## PuBrCl<sub>3</sub> (Cmcm, orthorhombic)
r²SCAN+rVV10 results
depth of the opposite-spin VBM below the overall VBM: 0.37 eV
width of the fully spin-polarized energy window above the CBM: 1.31 eV